{"compound": "unsupported (111) nanosheet comprising 3 cationic layers of orthorhombic Pca21-ZrO2", "system": "polar axis along c, 4 H2O adsorbed on each surface and 1 H⁺ transferred from the positive to the negative surface per 46 Å² cell", "method": "PBEsol on r2SCAN+rVV10 geometries", "remark": "not checked against measurements", "surface energy per unit area (mean of both faces, relative to the crystal and free H2O at 0 K) [J m-2]": -0.39, "relative energy (references: bulk monoclinic P21/c and free H2O, 0 K) [meV per cation]": -131.7, "energy of the parent bulk crystal relative to the bulk monoclinic (P21/c) phase [meV per cation]": 52.3, "ΔE_ads per cell for H2O on the clean film (negative for exothermic adsorption) [eV]": -9.246}
{"compound": "I41/amd TiO2 (anatase) as a freestanding (100) slab 8 cation layers thick", "system": "pristine surfaces, ε_biaxial = -2%", "method": "PBEsol on r2SCAN+rVV10 geometries", "remark": "not checked against measurements", "surface energy per unit area (mean of both faces, relative to the equally strained crystal) [J m-2]": 0.65, "vacuum-level difference ΔE_vac between the two sides (absolute value) [eV]": 0.00}
{"compound": "freestanding Hf0.5Zr0.5O2 membrane with (-111) faces and 8 cation layers, derived from the monoclinic P21/c polymorph", "system": "alternately stacked hafnium and zirconium planes, uncoated", "method": "r2SCAN on r2SCAN+rVV10 geometries", "remark": "not checked against measurements", "surface energy per unit area (mean of both faces) [J m-2]": 1.20, "energy with respect to the bulk monoclinic (P21/c) phase [meV per cation]": 204.9, "vacuum-level difference ΔE_vac between the two sides (absolute value) [eV]": 0.03}
{"compound": "PdAl", "space_group": "P213", "system": "(210) surface, outer planes as cut: AlPd/Pd/Al/Al at depths of 0.0/0.2/0.3/0.4 Å", "method": "r2SCAN+rVV10//rev-vdW-DF2", "remark": "not checked against measurements", "surface energy per unit area [J m-2]": 1.92}
{"compound": "unsupported c-HfO2(111) film (P-43m, 8 cation layers)", "system": "bare slab, symmetry preserved", "method": "LDA on r2SCAN+rVV10 geometries", "remark": "not checked against measurements; keeps its phase only while its symmetry is held", "surface energy per unit area (mean of both faces) [J m-2]": 1.42, "energy with respect to the bulk monoclinic (P21/c) phase [meV per cation]": 373.2, "vacuum-level difference ΔE_vac between the two sides (absolute value) [eV]": 0.04}
{"compound": "a free-standing (100) film of 3 cation layers cut from body-centred tetragonal (P42/mnm) ZnO", "system": "indexed on a 5.5 × 5.5 × 3.3 Å cell, bare", "method": "PBEsol on r2SCAN+rVV10 geometries", "remark": "not checked against measurements", "surface energy per unit area (mean of both faces) [J m-2]": 0.67, "energy referenced to the bulk hexagonal wurtzite (P63mc) crystal [meV per cation]": 309.4, "energy of the crystal that it was cut from relative to the bulk wurtzite (P63mc) phase [meV per cation]": 61.9, "vacuum-level difference ΔE_vac between the two sides (absolute value) [eV]": 0.00}
{"compound": "a free-standing (110) film of 3 cation layers cut from cubic (fluorite, Fm-3m) CeO2", "system": "bare", "method": "HSE06 on r2SCAN+rVV10 geometries", "remark": "not checked against measurements", "surface energy per unit area (mean of both faces) [J m-2]": 1.27, "energy relative to the bulk cubic (fluorite, Fm-3m) phase [meV per cation]": 1102.3, "vacuum-level difference ΔE_vac between the two sides (absolute value) [eV]": 0.00}
{"compound": "(101)-oriented Rh2 Si1 surface", "space_group": "Pnma", "system": "outer planes as cut: Si/Si/Rh/Rh at depths of 0.0/1.0/1.3/1.5 Å, axes: 5.5 × 3.9 × 7.4 Å", "method": "r2SCAN+rVV10//rev-vdW-DF2", "remark": "not checked against measurements", "surface energy per unit area (at mid-range chemical potentials) [J m-2]": 2.58}
{"compound": "(375)-oriented Co1 Si2 surface", "system": "structure: fluorite (C1), reconstruction: none, vicinal to: (111), terrace termination: full Si-Co-Si layer, edge termination: third lowest in PBEsol energy at mid-range μ, least coordinated atom: Co (CN 4), Si deficiency relative to bulk and terraces: 1 per period", "method": "r2SCAN+rVV10 on rescaled PBEsol geometries", "remark": "not checked against measurements", "surface energy per unit area (chemical potentials midway between the pure elements' limits) [J m-2]": 2.42}